Formula  Symmetry  System  Functional  N(E) within ~0.2 eV of E_F [states/eV per atom]
tetragonal ruthenium dioxide  #136  (110) facet, 15.8 Å film  SCAN+rVV10  0.555
Nb3C2  R-3c  -  LDA  0.540
rhombohedral MgZr₃Rh₄  #166  (112̄0) facet, 9.1 Å film  HSE03  0.482
hexagonal Cu₅In  #189  (101̄0) facet, 4.0 Å film  LDA  0.355
orthorhombic RhPt₃In  #63  (001) facet, 7.9 Å film  r²SCAN  1.034
tetragonal Ti₄Mo  #87  (100) facet, 10.7 Å film  MS1  1.496
Ti2V2Ir  I4/mmm  -  r²SCAN  0.955
LuZn2  Imma  -  HISS  0.353
tetragonal YZn₂Ga₂  #129  (100) facet, 8.1 Å film  HSE06  0.347
hexagonal ZrIrP  #189  (101̄0) facet, 16.6 Å film  rev-vdW-DF2  0.511
orthorhombic La₃IrAu  #63  (110) facet, 11.9 Å film  GGA-PBEsol  1.008
tetragonal Ti₅AlSb₂  #140  (101) facet, 6.9 Å film  BEEF-vdW  1.355